DFT results

CaBr₂ (calcium dibromide) (Pbcn, orthorhombic)
functional: r2SCAN+rVV10
magnetic moment per atom: 0.0 Bohr magnetons per atom